DFT results

When the gas-phase dissociative electron attachment e⁻ + AuMe(NH3) → AuMe⁻ + NH3 is calculated with r2SCAN-D4//ωB97X-D3(BJ) (remark: not checked against measurements), the thermodynamic threshold energy at 0 K is 0.60 eV.
When the reaction Hf(NMe2)4 → Hf(NMe2)3* + NMe2* (Hf(NMe2)4 = tetrakis(dimethylamido)hafnium) at a full inhibitor layer of methoxytrimethylsilane (bound by SiMe3(OMe) → SiC4H11O* + ½ H2; 2.5 per nm²), less one molecule per cell, on bare Ru(0001) surface (1.57 nm² surface unit cell) is calculated with r2SCAN+rVV10 (remark: not checked against measurements), the ΔE_rxn (separated reactants → adsorbed products) is -1.37 eV.
When an O atom (bonded to 2 In and 1 Ga; 2.91 Å from the defect) at an O vacancy holding two H (charge 0; as two H on metals; the missing O was bonded to 1 In and 2 Ga; nearest metals Ga at 1.9 Å, Ga at 2.0 Å, In at 2.3 Å, In at 3.2 Å and Ga at 3.2 Å) in amorphous indium-gallium oxide (3:1 In:Ga) is calculated with r2SCAN meta-GGA (remark: not checked against measurements; a learned potential made the glass; with the core hole its sign may differ), the O 1s binding energy shift without final-state effects, relative to the O average in the defect-free film is 0.36 eV and the initial-state O 1s core-level shift (CLS) from the same atom's binding energy in the pristine structure is 0.27 eV.
When a Ga atom (bonded to 4 O; 3.50 Å from the defect) at an O vacancy (charge +2; the missing O was bonded to 1 In, 1 Ga and 2 Zn; nearest metals Ga at 2.0 Å, Zn at 2.1 Å, Zn at 2.2 Å, In at 2.4 Å and Ga at 3.5 Å) in InGaZnO4 in the amorphous state is calculated with LAK on r2SCAN geometries (remark: such values missed their lab check; a learned potential made the glass; the sign means little, as η is near 1), the gallium-71 quadrupolar coupling C_Q is 12.9 MHz.
We ran rev-vdW-DF2//r2SCAN+rVV10 on the reaction BuSH → SBu* + H* (by S-H scission; BuSH = butanethiol) on bare TiC(100) (1.21 nm² cell) (remark: not checked against measurements) and found that its ΔE_rxn (separated reactants → adsorbed products, surface annealed) is -1.55 eV.
We ran rev-vdW-DF2 on subsurface interstitial N under the Al-terminated RuAl(100) surface (the most weakly bound atom of an adsorbed layer of 9.8 N atoms/nm² (7 per cell), with the others left on the surface, most stable site 2.15 to 4.3 Å deep) and found that its largest atomic displacement in the host lattice caused by all the cell's nitrogen atoms together is 0.59 Å and its host-lattice strain energy per cell due to all N atoms is 5.43 eV.
When the Σ3 (33-1)/(1 1 13)[1-10] asymmetric tilt boundary in a diamond-cubic Si bicrystal is calculated with r2SCAN meta-GGA (remark: not checked against measurements; may not be converged), the work of separation, W_sep is 2.70 J m-2.
We ran ωB97M-V//ωB97X-D3(BJ) on the gas-phase ion-pair formation e⁻ + HfI(NMe2) → Hf(NMe2)⁺ + I⁻ + e⁻ (remark: not checked against measurements) and found that its thermodynamic threshold energy at 0 K is 6.55 eV.
When thermal ALD of Mo on Mo(110) from MoO2Cl2, then H2O (doses: 10 Pa for 2 s then 100 Pa for 10 s, with 5 s purges) is calculated with a mean-field microkinetic model on rev-vdW-DF2 (worse than guessing on published processes) (remark: this model missed its lab check; saturation is unsure, as dense layers rebuild the surface; no growth of Mo, with solid MoO2 favoured; that may be false, as this functional puts deposition too far uphill), the net number of Mo atoms deposited per unit area per cycle at 100 °C is 0.00 atoms/nm², the net number of Mo atoms deposited per unit area per cycle at 200 °C is 0.00 atoms/nm², the net number of Mo atoms deposited per unit area per cycle at 300 °C is 0.00 atoms/nm² and the net number of Mo atoms deposited per unit area per cycle at 400 °C is 0.00 atoms/nm².
When the reaction O-H* + SiH4 → O-SiH3* + H2 (first ligand exchange) on hydroxylated α-cristobalite SiO2(101) with 4.9 single silanols per nm² (surface cell area 1.63 nm²) is calculated with transition-state theory on ωB97M-V//r2SCAN+rVV10 with a CCSD(T) cluster correction (remark: r2SCAN+rVV10 missed its lab check on barriers), the log10 of the rate coefficient in s⁻¹ for crossing the barrier out of the adsorbed state at 300 °C is -4.3 and the log10 of the rate coefficient in s⁻¹ for crossing the barrier out of the adsorbed state at 400 °C is -2.1.
We ran DFT-LDA on anatase TiO2:Al,Sb (2 Al and 2 Sb at Ti sites, 8-formula-unit cell) (lowest-energy configuration found, relaxed to zero stress, space group C2/m, parent anatase axes with a ≤ b) (remark: the same calculation in r2SCAN+rVV10 missed its lab check) and found that its polar soft-mode frequency ωSM along a is 178 cm^-1, its soft TO mode frequency for E ∥ b is 73 cm^-1, its soft-mode frequency along the c axis is 457 cm^-1, its relative contribution of the soft mode to the lattice dielectric constant along a is 0.16, its ratio of the soft-mode dielectric strength to the ionic permittivity along b is 0.11 and its soft-mode share of the c-axis lattice permittivity is 0.75.
We ran LC-ωPBE-D3(BJ)/SMD//B3LYP-D4 on the reaction Si(SiH3)2(OH)-SiH3 + F⁻ (Si-Si cleavage, aqueous, Si cluster model) (3 additional explicit water molecules, 1 M etchant, associative mechanism) (remark: this method missed its lab check) and found that its Gibbs free energy of association of the separated reactants into the reactant complex at 25 °C is 21.6 kJ/mol, its ΔG‡(TS1) vs. separated reactants (Si–F formation, 25 °C) is 55.3 kJ/mol, its Gibbs free energy of the intermediate (adduct) relative to the separated reactants at 25 °C is 49.6 kJ/mol, its Gibbs free energy of TS2 (Si–Si cleavage and H transfer) relative to the separated reactants at 25 °C is 92.9 kJ/mol and its Gibbs free energy of the product complex relative to the separated reactants at 25 °C is -33.3 kJ/mol.
We ran r2SCAN-D4//PBE0-D3(BJ) on the gas-phase reaction Nb(NtBu)(NEt2)3 + H2 → Nb(NtBu)H(NEt2)2 + HNEt2 (remark: not checked against measurements) and found that its reaction enthalpy at 298 K is 78.3 kJ/mol.
When W(CO)6 bound to hydroxylated monoclinic ZrO2(-111), areal density of bridging OH 4.5/nm² (coverage 0.75 × 10¹⁴ cm⁻², molecular state) is calculated with r2SCAN+rVV10 (remark: not checked against measurements), the adsorption energy, defined as E(adsorbate/surface) − E(surface) − E(free adsorbate) is -0.73 eV.
We ran ωB97M-V/SMD//B3LYP-D4 on the first intermediate in the aqueous cleavage of the In-As bond of In(OH)2(H2O)-AsH2 (a cluster model of InAs) by water (helped by NH3) (3 further explicit waters, etchant at 1 mol/L, a path on which the metal first binds the new group; at this point: with the bond whole and a new group other than water on the metal) and found that its Wiberg bond index of the In–As bond to the leaving group is 0.96, its IAO partial charge of the central In is 1.31 e, its intrinsic atomic orbital (IAO) charge of the departing arsenic is -0.15 e and its Wiberg index of the In–N bond just formed is 0.36.
We ran HSE06 on r2SCAN+rVV10 geometries on a slab model of the monoclinic Hf0.5Zr0.5O2 (011) surface (P21/c, free-standing, 8 cation layers) (Hf and Zr ordered in alternating planes, 3 × (O → NH) per face per 38 Å² surface cell) (remark: not checked against measurements; sensitive to the arrangement of H; the k-mesh can miss a band edge) and found that its E_vac − E_VBM at the surface with the higher E_vac is 5.87 eV, its IP (surface with the lower vacuum level) is 5.84 eV, its electron affinity (EA) at the higher-vacuum-level face is 1.20 eV, its electron affinity χ at the face with the lower vacuum level is 1.17 eV and its calculated energy band gap (counting any surface states) is 4.67 eV.
We ran RPBE//r2SCAN+rVV10 on the etch step *HfBr2 + HBr(g) → *HfBr2-Br + H (on 1 O) (HBr splitting its H-Br bond; once the site has reacted with 2 HBr) on clean amorphous HfO2 surface (surface unit cell of 1.19 nm²) (remark: not checked against measurements; a barrierless path may exist; a higher saddle may lie on the way; one patch of a glass that a learned potential made; other bonds change too; the product isn't quite the equation's) and found that its barrier height for the reverse reaction is 1.19 eV.
When a vacancy of Si next to interstitial F in zinc-blende SiGe (F-43m) (an ordered alloy, net spin 1 μB at charge 0 and 2 μB at charge -1) is calculated with DD-r2SCAN (remark: the same atoms are lower as another defect; the spin is unsure; such values missed their lab check), the vertical emission energy for radiative electron capture at charge state 0 is 0.42 eV, the vertical absorption energy for exciting an electron from the defect at charge -1 to the conduction band is 0.64 eV, the vertical transition energy for radiative hole capture, initial charge state -1 is 0.46 eV and the vertical optical ionization energy, hole to the valence band, initial charge state 0 is 0.68 eV.
We ran r2SCAN meta-GGA on In-Ga-Zn oxide (amorphous, 2:1:2 metal atomic ratio) (non-defective) (remark: such values missed their lab check; a learned potential made the glass) and found that its mean size of the quadrupole coupling C_Q of ⁶⁷Zn (highest of 4 quenched samples) is 24.0 MHz, its scatter (1σ) of the mean size of the quadrupole coupling C_Q of ⁶⁷Zn (over 4 quenched samples) is 1.9 MHz, its mean size of the quadrupole coupling C_Q of ⁷¹Ga (mean over 4 quenched samples) is 16.1 MHz, its mean size of the quadrupole coupling C_Q of ⁷¹Ga (lowest of 4 quenched samples) is 15.6 MHz, its mean size of the quadrupole coupling C_Q of ⁷¹Ga (highest of 4 quenched samples) is 17.2 MHz and its scatter (1σ) of the mean size of the quadrupole coupling C_Q of ⁷¹Ga (over 4 quenched samples) is 0.7 MHz.
We ran PBEsol ΔSCF on r2SCAN geometries on P_{Si}–B_{Si} in sinoite (disilicon dinitride oxide) (charge 0, atom: P with 1 O at 1.48 Å and 3 N at 1.68 Å, part of the defect) (remark: such values missed their lab check, which had only other elements) and found that its P 2p core-level shift with respect to P_Si in the +1 charge state is -1.84 eV.
We ran ωB97M-V//r2SCAN+rVV10 on the reaction SiH4(g) + H* → SiH3* + H2(g) (exchange with a surface group; the molecule's H atom bonds to the surface group's H atom, and the rest of the molecule stays on the surface) at a surface N adatom on H-terminated AlN(0001)-(2×2) with N adatoms (surface cell area 1.00 nm²) (remark: not checked against measurements) and found that its energy of adsorption before reaction, with negative values for bound states is -0.30 eV.
We ran scalar-relativistic MP2 on an isolated neutral P–Ti atom pair (zero of energy at infinitely separated atoms, lowest electronic state obtained) (remark: not checked against measurements) and found that its interaction energy at a separation of 1 Å is 69.44 eV, its interaction energy at a separation of 1.1 Å is 42.88 eV, its interaction energy at a separation of 1.2 Å is 27.03 eV, its interaction energy at a separation of 1.3 Å is 16.91 eV, its interaction energy at a separation of 1.4 Å is 10.50 eV and its interaction energy at a separation of 1.5 Å is 5.642 eV.
When the reaction NH2* + iPrOH → OiPr* + NH3 (iPrOH = isopropanol) on a-Si3N4 with 4.3 NH2/nm² and 4.3 NH/nm² (in-plane cell area 1.16 nm², pressure of the gas 10 Pa) is calculated with transition-state theory on r2SCAN+rVV10 (remark: this method missed its lab check on sticking probabilities; its edge-sharing tetrahedra may be unusually reactive; one patch of a glass that a learned potential made; the slab has a lower form; with estimated vibrations), the lg(A/s⁻¹) for the forward reaction of the adsorbed reactant, T = 250 °C is 11.7 and the decadic logarithm of the rate coefficient in s⁻¹ for reaction out of the adsorbed state at 250 °C is -3.1.
We ran r2SCAN+rVV10 on a wurtzite-type Ga0.67Sc0.33N(0001) capacitor with N-terminated NbN(111) electrodes at zero bias (8 cation layers thick, ordered alloy with minority cations in zigzag chains, rock-salt NbN strained to match the film, abrupt interfaces, single domain) (remark: not checked against measurements; the electrode is strained by up to 6.2%; an electrode reconstructed) and found that its out-of-plane polarization at the film center normalized to the bulk value is 99 %.
We ran r2SCAN-D4//ωB97X-D3(BJ) on gaseous Mo(OH)3 (name: trihydroxomolybdenum) (remark: not checked against measurements) and found that its vertical ionisation energy (VIE) is 8.14 eV, its vertical electron affinity (VEA) is 0.46 eV, its AEA is 0.72 eV and its first VDE of the corresponding monoanion is 0.81 eV.
When the vapor-phase conversion of PtCl2(CO) into PtH(OH)Cl2(CO) via H2O oxidative addition is calculated with ωB97X-D3(BJ), the entropy of activation at 298 K and 1 bar (singlet pathway, from separated reactants) is -149.5 J/(mol K) and the ΔZPVE from the separated reactants to the singlet TS is -0.4 kJ/mol.
We ran rev-vdW-DF2 with HSE06 band edges on In_{Al} in zinc blende aluminum arsenide (F-43m) (atoms exchanged with reservoirs of the pure elements) (remark: not checked against measurements) and found that its formation energy for EF in the middle of the band gap is 0.81 eV and its favoured charge state with the Fermi energy at the middle of the band gap is 0.00 e.
We ran a collision-limit estimate on CCSD(T)//PBE0-D3(BJ) on the gas-phase reaction WF6(PMe3) → WF6 + PMe3 (remark: not checked against measurements; at the collision or kT/h limit) and found that its common logarithm of an upper bound on the high-pressure-limit rate constant in s⁻¹ at 400 °C is 13.1.
We ran HSE06 ΔSCF on r2SCAN geometries on an O atom (neighbours Zn at 2.09 Å (which has 3 O), In at 2.12 Å (5 O), In at 2.15 Å (6 O), In at 2.20 Å (6 O); 2.58 Å from the defect) at an O vacancy holding one H (charge +1; as H on metal; the missing O was bonded to 1 In, 1 Ga and 2 Zn; nearest metals Zn at 1.8 Å, Zn at 2.1 Å, In at 2.5 Å, Ga at 2.9 Å and Zn at 3.4 Å) in In-Ga-Zn oxide (amorphous, 4:2:3 metal atomic ratio) (remark: not checked against measurements; a learned potential made the glass; without the cell's charged background, about 0.2 eV higher per unit of positive charge) and found that its O 1s chemical shift in binding energy, referenced to the average of all O sites in the defect-free film is 0.15 eV.
When the gas-phase dissociative ionization e⁻ + NMe2Pr → (CH3)2NCH2CH2⁺ (rearranged) + CH3 + 2 e⁻ (parent molecule: N,N-dimethylpropylamine) is calculated with CCSD(T)//ωB97X-D3(BJ), the thermodynamic threshold energy at 0 K is 8.45 eV.
We ran LAK on r2SCAN geometries on an O atom (bonded to 3 In and 1 Zn; 3.93 Å from the defect) at an O vacancy holding two H (charge 0; as two H on metals; the missing O was bonded to 4 In; nearest metals In at 2.1 Å, In at 2.2 Å, In at 2.2 Å, In at 2.3 Å and Zn at 3.5 Å) in amorphous indium-zinc oxide (1:1 In:Zn) (remark: such values missed their lab check; a learned potential made the glass) and found that its nuclear quadrupole coupling constant C_Q of ¹⁷O is 1.54 MHz.
We ran HSE06 on r2SCAN+rVV10 geometries on the tetragonal polymorph of Hf0.5Zr0.5O2 (P42/nmc) (in-plane cell vectors of the polar phase's (011) plane scaled by -2% biaxial strain, own orientation of lowest energy, one special quasi-random Hf16Zr16O64 cell) (remark: not checked against measurements) and found that its calculated energy band gap is 5.87 eV.